Rh(111) (clean surface), C atom (in CH3; bonded to 3 H, and to 2 Rh of the surface; one of 2 alike) of reacted SiMe3(NHSiMe3) (split into C4H13NSi2 (on Rh) and 2 × CH3 (on Rh)), coverage 1.01 × 10¹⁴ cm⁻² by PBEsol ΔSCF on r2SCAN+rVV10 geometries (remark: not checked against measurements; other products may be lower) -> core-level C 1s binding-energy shift (relative to C bonded to 3 H and Si in gaseous SiMe3(NHSiMe3), after adding the adsorbate-free surface's work function) -0.20 eV
transition state of the gas-phase oxidative addition WCp2 + HCl → WHCp2Cl, on the singlet surface by ωB97X-D3(BJ) -> Cl-H distance (breaking bond) 1.30 Å, Cl-H Mayer bond order (breaking bond) 0.91, W-Cl distance (forming bond) 2.58 Å, W-Cl Mayer bond order (forming bond) 0.41, W-H distance (forming bond) 2.73 Å, W-H Mayer bond order (forming bond) 0.03
gas-phase reaction Al(CH2CHCH2)Cl2 → Al(CH2CHCH2)Cl + Cl by a collision-limit estimate on ωB97M-V//PBE0-D3(BJ) with Lindemann falloff (remark: not checked against measurements) -> log10 of an upper bound on the rate constant in s⁻¹ (300 °C, in 100 Pa of N2) -28.4
clean (2 × 1) Si(001) surface, band of the Si-H stretch of SiH bonded to C and two Si (one mode per cell) at the reacting site after the step SiH2Cl2(g) → SiHCl2* + H* (at the two atoms of one dimer (bare Si and bare C)), A$_{cell}$ = 2.4 nm² by PBEsol (remark: not checked against measurements; the product may have lower forms) -> infrared intensity (per cell, field normal to the surface) 8.5 km/mol